[rev-vdW-DF2] one Mg atom filling a single Si vacancy in the top atomic layer of the Si-terminated (111) facet of NiSi2: height of Mg above the clean surface's top atoms = 0.42 Å, displacement of Mg from the lattice site = 0.42 Å, distance from Mg to the nearest Ni = 2.56 Å, distance from Mg to the nearest Si = 2.86 Å, Bader charge of Mg = 1.32 e, largest displacement of a host atom = 0.07 Å
[rev-vdW-DF2] Mg substituting for one W atom at a depth of 3.1 Å in Si-terminated tetragonal WSi2(112): height of Mg above the clean surface's top atoms = -3.08 Å, displacement of Mg from the lattice site = 0.06 Å, distance from Mg to the nearest Si = 2.63 Å, distance from Mg to the nearest W = 3.14 Å, Bader charge of Mg = 1.53 e, largest displacement of a host atom = 0.26 Å
[rev-vdW-DF2] single magnesium solute atom on a substitutional site 3.7 Å below the (110) surface of copper: height of Mg above the clean surface's top atoms = -3.68 Å, displacement of Mg from the lattice site = 0.06 Å, distance from Mg to the nearest Cu = 2.58 Å, Bader charge of Mg = 1.50 e, largest displacement of a host atom = 0.12 Å
[rev-vdW-DF2] Mg substituting for one Si atom in the top layer of the Co/Si-terminated CoSi(100) surface: height of Mg above the clean surface's top atoms = 0.48 Å, displacement of Mg from the lattice site = 0.49 Å, distance from Mg to the nearest Co = 2.56 Å, distance from Mg to the nearest Si = 2.75 Å, Bader charge of Mg = 1.36 e, largest displacement of a host atom = 0.16 Å
[rev-vdW-DF2] single magnesium solute atom on a substitutional site 3.1 Å below the (100) surface of tungsten: height of Mg above the clean surface's top atoms = -3.07 Å, displacement of Mg from the lattice site = 0.01 Å, distance from Mg to the nearest W = 2.76 Å, Bader charge of Mg = 1.50 e, largest displacement of a host atom = 0.06 Å
[rev-vdW-DF2] Mg-doped stepped Mo(321) (one dopant atom on the Mo site 2.3 Å below the surface): height of Mg above the clean surface's top atoms = -2.34 Å, displacement of Mg from the lattice site = 0.03 Å, distance from Mg to the nearest Mo = 2.74 Å, Bader charge of Mg = 1.48 e, largest displacement of a host atom = 0.26 Å
[rev-vdW-DF2] substitutional Mg at the Al site 2.5 Å below the Al/Sc-terminated Al3Sc(111) surface: height of Mg above the clean surface's top atoms = -2.47 Å, displacement of Mg from the lattice site = 0.04 Å, distance from Mg to the nearest Al = 2.87 Å, distance from Mg to the nearest Sc = 2.92 Å, Bader charge of Mg = 1.31 e, largest displacement of a host atom = 0.14 Å